PBE predicts that K2PdAs2 (Cmcm) has a formation energy of -0.35 eV/atom.

PBE predicts that La2ErO3(BO3) (C2/m) has a formation energy of -3.24 eV/atom.

PBE gives VAu (P4/mmm) a formation energy of 0.02 eV/atom.

r²SCAN+rVV10 predicts that CuCl4 (P2_1/c) has a formation energy of -0.51 eV/atom.

r2SCAN gives ThCdTl2 (P4/mmm) a formation energy of -0.22 eV/atom.

r2SCAN gives Lu2HfO4S (Cmc2_1) a formation energy of -3.55 eV/atom.

PBE predicts that Rb3TaTe4 (I-43m) (no spin) has a formation energy of -0.78 eV/atom.

r²SCAN+D3 gives BaSbCl (Pnma) a formation energy of -1.97 eV/atom.